DFT results

Compound, Space group, Case, Functional, Remark, Result
Pd3AuSn2Sb6, "R-3, rhombohedral", -, GGA-PBEsol, -, formation energy per atom -0.3 eV per atom
TiCrAl6, "P4/mmm, tetragonal", -, r²SCAN, -, net magnetization 0.3 μB/atom
WReS2Se2, "Cm, monoclinic", "sheet, 2 monolayers", r²SCAN+D3(BJ), -, cleaving energy 0.5 J m-2
CaMg5Ag2, "Immm, orthorhombic", "(0 1 0) face, 13.0 Å thick", r²SCAN, -, electronic density of states near the Fermi level (within about 0.2 eV) 0.534 states/eV per atom
pyrite-type FeTe2, Pa-3, "(001) surface, 6.2 Å film", HSE, doubtful: this k-mesh is coarse for a metal, E_vac − E_CBM 3.9 eV
Mg4Se3S, "R3m, rhombohedral", -, r²SCAN, -, bulk elastic modulus 38 GPa
Ra2ScWO6, "Fm-3m, cubic", "Nb-on-W substitution (NbW), 1 in every 4 substituted", HSE, -, electronic density of states near the Fermi level (within about 0.4 eV) 0.227 states/eV per atom
Ca2Ni2Ge, "C2/c, monoclinic", -, GGA-PBEsol, -, electronic density of states near the Fermi level (within about 0.2 eV) 0.574 states/eV per atom; G_Hill 33.70 GPa; Young's modulus (Voigt–Reuss–Hill average) 86.86 GPa; ν_H 0.289; polycrystalline P-wave velocity 4.823 km/s; isotropic aggregate V_S 2.629 km/s